{"compound": "Rb3CeAc2S6", "space_group": "C2/m", "method": "hybrid DFT (HSE06)", "computed bandgap [eV]": 3.24}
{"compound": "K2PaTaO6", "space_group": "P4mm", "method": "hybrid DFT (HSE06)", "computed bandgap [eV]": 4.94}